| Crystal | Functional | Remark | Result |
|---|---|---|---|
| reaction CH$_3$C(O)$_2$CHC(CH)O* + O* → CH$_3$C(O)$_2$CC(CH)O* + OH* on the Ru(10-15) surface | harmonic transition-state theory on RPBE//rev-vdW-DF2 | - | log10 of the forward rate constant in s⁻¹ (200 °C, per site at unit coverages) -6.1; log10 of the forward rate constant in s⁻¹ (300 °C, per site at unit coverages) -2.7; log10 of the forward rate constant in s⁻¹ (400 °C, per site at unit coverages) -0.3; log10 of the backward rate constant in s⁻¹ (300 °C, per site at unit coverages) -1.7 |
| elementary step SiFN(CH$_3$)$_2$* → N(CH$_3$)$_2$* + SiF* on CoSi(100) with mixed Co/Si termination | harmonic transition-state theory on rev-vdW-DF2 | this method missed its lab check on barriers | log10 of the forward rate constant in s⁻¹ (200 °C) 2.6; log10 of the forward rate constant in s⁻¹ (300 °C) 4.5; log10 of the forward rate constant in s⁻¹ (400 °C) 5.8; log10 of the backward rate constant in s⁻¹ (300 °C, per site at unit coverages) 6.9 |
| the reaction AlCpCl2* → AlCpCl* + Cl* on Al/Sc-terminated Al3Sc(111) | harmonic transition-state theory on RPBE//rev-vdW-DF2 | - | log10 of the forward rate constant in s⁻¹ (200 °C) 11.2; log10 of the forward rate constant in s⁻¹ (300 °C) 11.4; log10 of the forward rate constant in s⁻¹ (400 °C) 11.6; log10 of the backward rate constant in s⁻¹ (300 °C, per site at unit coverages) 10.0; log10 of the reaction probability per collision from the gas (300 °C) -1.0 |
| formation of Al(CH$_3$CH(CH$_3$)O)I* and I* from Al(CH$_3$CH(CH$_3$)O)I2* on the Al-terminated (110) facet of γ-phase TiAl | harmonic transition-state theory on r²SCAN+rVV10//rev-vdW-DF2 | the same calculation in rev-vdW-DF2 missed its lab check on barriers; the slab's lower magnetic state isn't used | log10 of the forward rate constant in s⁻¹ (200 °C) 11.1; log10 of the forward rate constant in s⁻¹ (300 °C) 11.4; log10 of the forward rate constant in s⁻¹ (400 °C) 11.5; log10 of the backward rate constant in s⁻¹ (300 °C, per site at unit coverages) 12.7; log10 of the reaction probability per collision from the gas (300 °C) 0.0 |